Computed values

## gas-phase dissociative ionization e⁻ + BBr3(PMe3) → BBr2(PMe3) + Br⁺ + 2 e⁻
CCSD(T)//ωB97X-D3(BJ) results
remark: not checked against measurements
minimum energy thermochemically required for the reaction at 0 K: 15.57 eV

## gas-phase DI process e⁻ + TaCl₅(AsH₃) → 2e⁻ + TaCl₅⁺ + AsH₃
CCSD(T)//ωB97X-D3(BJ) results
remark: not checked against measurements
minimum energy thermochemically required for the reaction at 0 K: 10.81 eV

## electron attachment to an isolated SeH(NiPr₂) molecule with dissociation into neutral SeH and the NiPr₂⁻ anion
ωB97M-V//ωB97X-D3(BJ) results
remark: not checked against measurements
minimum energy thermochemically required for the reaction at 0 K: 1.16 eV

## the gas-phase dissociative ionization e⁻ + W(CO)3(NH3) → W(CO)3 + NH3⁺ + 2 e⁻
CCSD(T)//ωB97X-D3(BJ) results
remark: not checked against measurements
minimum energy thermochemically required for the reaction at 0 K: 11.75 eV

## the gas-phase dissociative electron attachment e⁻ + P(NEtMe)2(OH) → P(NEtMe)2⁻ + OH
ωB97M-V//ωB97X-D3(BJ) results
remark: not checked against measurements
minimum energy thermochemically required for the reaction at 0 K: 3.60 eV

## the gas-phase dissociative ionization e⁻ + TeCl(NiPr2) → Te(NiPr2) + Cl⁺ + 2 e⁻
CCSD(T)//ωB97X-D3(BJ) results
remark: not checked against measurements
minimum energy thermochemically required for the reaction at 0 K: 15.62 eV

## gas-phase dissociative ionization e⁻ + Ta(NEt)Cl3 → TaCl3 + NEt⁺ (rearranged) + 2 e⁻
CCSD(T)//ωB97X-D3(BJ) results
remark: not checked against measurements; a ground state's spin is unsure
minimum energy thermochemically required for the reaction at 0 K: 13.25 eV

## the gas-phase dissociative electron attachment e⁻ + La(OH)(OiPr)2 → La(OiPr)2⁻ + OH
B2GP-PLYP-D3(BJ)//ωB97X-D3(BJ) results
remark: not checked against measurements
minimum energy thermochemically required for the reaction at 0 K: 4.42 eV

## gas-phase ion-pair formation e⁻ + Hf(NMe2)3(SMe) → Hf(NMe2)2(SMe)⁺ + NMe2⁻ + e⁻
PBE0-D3(BJ)//ωB97X-D3(BJ) results
remark: not checked against measurements
minimum energy thermochemically required for the reaction at 0 K: 9.21 eV

## gas-phase dissociative ionization e⁻ + Ga(NMe2)2 → Ga(NMe2) + NMe2⁺ (rearranged) + 2 e⁻
r²SCAN-D4//ωB97X-D3(BJ) results
remark: not checked against measurements
minimum energy thermochemically required for the reaction at 0 K: 7.03 eV

## gas-phase dissociative ionization e⁻ + NbCl5(SMe2) → NbCl5⁺ + Me2S + 2 e⁻
PBE0-D3(BJ)//ωB97X-D3(BJ) results
remark: not checked against measurements
minimum energy thermochemically required for the reaction at 0 K: 10.93 eV

## gas-phase dissociative ionization e⁻ + PdCpH → PdH⁺ + Cp + 2 e⁻
ωB97M-V//ωB97X-D3(BJ) results
remark: not checked against measurements
minimum energy thermochemically required for the reaction at 0 K: 10.45 eV

## gas-phase dissociative ionization of the WOCl₄–pyridine complex to the pyridine radical cation, neutral WOCl₄ and 2 electrons, py: pyridine
B2GP-PLYP-D3(BJ)//ωB97X-D3(BJ) results
remark: not checked against measurements
minimum energy thermochemically required for the reaction at 0 K: 10.31 eV

## the gas-phase dissociative ionization e⁻ + ZnEt2(NH3) → ZnEt2⁺ + NH3 + 2 e⁻
CCSD(T)//ωB97X-D3(BJ) results
remark: not checked against measurements
minimum energy thermochemically required for the reaction at 0 K: 8.56 eV

## gas-phase dissociative ionization e⁻ + NbCl5(NHMe2) → NbCl4(NHMe2) + Cl⁺ + 2 e⁻
r²SCAN-D4//ωB97X-D3(BJ) results
remark: not checked against measurements
minimum energy thermochemically required for the reaction at 0 K: 16.16 eV

## the gas-phase dissociative ionization e⁻ + Mo(CO)3(PH3) → Mo(CO)3⁺ + PH3 + 2 e⁻
CCSD(T)//ωB97X-D3(BJ) results
remark: not checked against measurements
minimum energy thermochemically required for the reaction at 0 K: 9.37 eV